Q: What does r2SCAN+rVV10 give for the reaction SiH4(g) → SiH3* + H* (dissociative adsorption) at the two atoms of one dimer (bare Si and bare Si) on clean Si(001)-2×1, strained by +1.5% in its plane (2.44 nm² cell)?
A: The formed Si-Si bond length in the final state (FS) is 2.35 Å and the H-Si bond length of the newly formed bond in the product is 1.49 Å.